DFT results

Calculations on Ca1 Si1 Zn1 [P6$_{3}$/mmc, no. 194] (r2SCAN structure) with PBEsol + Boltzmann transport with a constant mean free path (remark: the same calculation in r2SCAN missed its lab check; the mean Hall coefficient's sign depends on the scattering that is assumed) yield an ordinary R$_{H}$ at 295 K (H ∥ a, low-field limit, negative if electron-like) of -37.3 ×10⁻¹⁰ m³/C, an ordinary weak-field Hall coefficient at 295 K with the field along the c axis (negative for electron-like carriers) of 22.1 ×10⁻¹⁰ m³/C and a direction-averaged ordinary low-field Hall coefficient R$_{H}$ at 295 K (negative for electrons) of -17.5 ×10⁻¹⁰ m³/C. With rev-vdW-DF2 with HSE06 band edges, we obtain for $\mathrm{Fe_{Sb}}$ in tellurantimony (Sb$_{2}$Te$_{3}$) (with the pure elements as reservoirs) (remark: an unsure finite-size correction; not checked against measurements) a ΔH$_{f}$ (E$_{F}$ = E$_{VBM}$ + E$_{g}$/2) of 0.83 eV and a defect charge state q (E$_{F}$ at midgap) of -1 e.